Simulation summary

When diffusion of the W self-interstitial along the (103)[010] symmetric tilt grain boundary in C11b WSi2 is calculated with DFT-PBEsol (remark: not checked against measurements), the migration energy along [010] is 2.23 eV. We ran DFT-r2SCAN on an O atom (bonded to 2 In and 1 Ga; to 2 In, 1 Ga and 1 Zn without the defect; 2.77 Å from the defect) at an O vacancy holding one H (charge -1; as H on metal; the missing O was bonded to 2 In, 1 Ga and 1 Zn; nearest metals In at 1.7 Å, Ga at 2.0 Å, In at 2.4 Å, Zn at 2.7 Å and Zn at 3.4 Å) in InGaZnO4 in a low-density amorphous state at 4.75 g/cm³ (remark: such values missed their lab check; a learned potential made the glass; it may ionize in a larger cell; metals trap two of the electrons, and in HSE06 such forms are almost never as stable as charge +1) and found that its electric quadrupole coupling constant C_Q of the O-17 nucleus is 3.40 MHz and its asymmetry parameter η of the electric field gradient tensor is 0.64. When an In atom (bonded to 4 O and 1 H; to 5 O without the defect; 1.83 Å from the defect) at an O vacancy holding two H (charge 0; as two H on metals; the missing O was bonded to 4 In; nearest metals In at 2.1 Å, In at 2.2 Å, In at 2.4 Å, In at 2.6 Å and In at 3.8 Å) in amorphous oxide with a metal composition of In:Ga:Zn = 3:1:1 is calculated with LAK on r2SCAN geometries (remark: such values missed their lab check, which had only other elements; a learned potential made the glass; the structure isn't a minimum in HSE06), the quadrupole coupling constant C_Q of ¹¹⁵In is 245 MHz. When the reaction Rh(Me-amd)(CO)2* → Rh(CO)2* + Me-amd* on Rh(111) precovered with 10.2 H per nm² (1.57 nm² cell, Me-amd: N,N'-dimethylacetamidinate) is calculated with optB88-vdW//rev-vdW-DF2 (remark: the same calculation in rev-vdW-DF2 missed its lab check on clean surfaces' barriers; the barrier may be far too high, as the path may not begin at the reactant's lowest pose; DFT didn't follow the whole path), the apparent activation barrier, referenced to the gas-phase reactant is -2.89 eV and the TS energy shift, covered minus clean surface, gas-referenced is 0.36 eV.